First-principles data

Rb2O (P-3m1) was studied in HSE06 with spin-orbit coupling, where its computed band gap Eg equals 1.54 eV. CdBe3Te4 (I-42m) was studied in vdW-DF3-opt2, where its computed band gap Eg equals 1.98 eV.